DFT results

Q: What does DD-RSH-CAM give for lead at the indium position (Pb_{In}) in hexagonal indium(III) nitride (remark: a further charge may be stable; this method missed its lab check)?
A: The highest stable charge is 1 e and the lowest stable charge is 0.00 e.

Q: What does r²SCAN with HSE06 band edges give for Sc on Zn's site in Zn4SeS3 [P-43m] (an ordered alloy) (remark: a further charge may be stable; this method missed its lab check)?
A: The highest stable charge is 1 e and the lowest stable charge is 0.00 e.

Task: estimate the r²SCAN with HSE06 band edges result for rhodium at the zirconium position (Rh_{Zr}) in ordered Hf0.5Zr0.5O2 [P2_1, monoclinic] (alloy with ordered site occupancies) (remark: a charge may not be stable; the carriers may be the host's own).
Answer: highest stable charge 3 e

Task: estimate the r²SCAN with HSE06 band edges result for Nb on Al's site in ScAl7N8 [Cm] (an ordered alloy, on the 2a site with 4 N neighbours at a mean 1.91 Å).
Answer: highest stable charge 2 e

Task: estimate the DD-RSH-CAM result for Sn on Nb's site in ferroelectric LiNbO3 [R3c] (remark: the carriers may be the host's own; a charge may not be stable; a further charge may be stable; this method missed its lab check).
Answer: highest stable charge 3 e

Q: What does r²SCAN with HSE06 band edges give for palladium at the barium position (Pd_{Ba}) in rhombohedral barium titanium oxide?
A: The highest stable charge is 2 e and the lowest stable charge is -2 e.

Task: estimate the DD-RSH-CAM result for an iron interstitial defect (Fe_{i}) in fluorite cerium(IV) oxide (remark: a lower state may be missing; a further charge may be stable; this method missed its lab check).
Answer: highest stable charge 6 e and lowest stable charge 0.00 e

Q: What does r²SCAN+rVV10 with HSE06 band edges give for As on Pb's site in rock-salt PbSe [Fm-3m] (remark: this method missed its lab check)?
A: The highest stable charge is 1 e and the lowest stable charge is 0.00 e.

Q: What does r²SCAN with HSE06 band edges give for iridium at the indium position (Ir_{In}) in ordered In0.5Al0.5P [P-4m2, tetragonal] (remark: a charge may not be stable)?
A: The highest stable charge is 2 e and the lowest stable charge is -2 e.

Q: What does DD-RSH-CAM give for strontium at the gallium position (Sr_{Ga}) in CuAu-I Ga0.5Al0.5As (alloy with ordered site occupancies) (remark: a lower state may be missing; a further charge may be stable; this method missed its lab check)?
A: The highest stable charge is 1 e and the lowest stable charge is -1 e.

Task: estimate the DD-RSH-CAM result for a hydrogen interstitial defect (H_{i}) in alpha-molybdenum ditelluride (remark: this method missed its lab check).
Answer: highest stable charge 1 e and lowest stable charge 0.00 e

Q: What does DD-RSH-CAM give for chromium at the magnesium position (Cr_{Mg}) in ordered Mg0.75Cd0.25Te [P-43m, cubic] (alloy with ordered site occupancies) (remark: a charge may not be stable; this method missed its lab check)?
A: The highest stable charge is 1 e.